## wurtzite AlN, (10-10) surface, film 21.4 angstroms in thickness
DFT (LDA) results
electron affinity: 3.08 eV
measured: AlN (P63mc): electron affinity 1.9 eV

## YScAl2N4 (Cmmm)
TPSS results
hole mass (harmonic mean over directions): 0.272 m_e

## Al2CO (R3m), (11-20) surface, 6.5 Å film
DFT (PBEsol) results
mean distance to the nearest neighbour: 1.863 Å
distance between the film's outermost nuclei: 5.255 Å
shortest distance between two atoms: 1.810 Å

## KO3Br (R3m), (11-20) surface, 5.9 Å film
WC results
ionization potential: 6.64 eV

## In6P3Sb2As (Cm, No. 8)
SevenNet-0 (machine-learned potential) results
shear modulus (Hill average): 14.46 GPa
Young's modulus (Hill average): 38.84 GPa
Poisson's ratio (Hill average): 0.343
Vickers hardness (empirical estimate): 2.184 GPa
longitudinal speed of sound in a polycrystal: 3.460 km/s
transverse speed of sound in a polycrystal: 1.693 km/s

## AuCoAs2 (P-3m1, No. 164), (10-10) surface, film 13.3 angstroms in thickness
DFT (PBE) results
work function: 4.68 eV

## orthorhombic Cu2GeSe3, (010) surface, film 17.8 angstroms in thickness
PET-OMat-S (machine-learned potential) results
surface energy: 0.25 J/m2

## YCu4Al8 (Immm), neutral Al vacancy (10-fold site), 26-atom cell
DFT (PBE) results
density of states within about 0.4 eV of the Fermi level: 0.268 states/eV per atom

## VSe (P6_3/mmc, No. 194)
WC results
remark: not the ground state
magnetic moment: 1.03 μB/atom

## ZrWS2 (Pmm2, No. 25), Se substituting for S (Se_S) (next to 4 W and 2 Zr), dopant: Se, 25%
DFT (PBEsol) results
density of states within about 0.4 eV of the Fermi level: 0.608 states/eV per atom

## bct In, (101) surface, film 8.1 angstroms in thickness
DFT (PBE) results
remark: doubtful
density of states within about 0.2 eV of the Fermi level: 0.597 states/eV per atom

## Al2Se2ClBr (Pmm2, No. 25), O substituting for Br (O_Br), -1.2% biaxial strain in the (001) plane (indexed on the ordered cell), 1 in 4
PBE+D3(BJ) results
calculated widest gap near the Fermi level: 1.125 eV
calculated gap between filled and empty levels: 0.000 eV